Calculated properties

At the r2SCAN+U level, trigonal Ni8Al2O11 (P-3m1) shows a calculated minimum direct band gap of 1.96 eV.

According to HSE, cubic strontium polonide (Fm-3m) has a calculated minimum direct band gap of 2.34 eV, a calculated Eg^SOC of 1.42 eV, a ρ_calc of 6.13 g/cm3 and an energy above the convex hull of competing phases of -354 meV/atom. As measured, it has a density of 6.3 g/cm³ (halite type).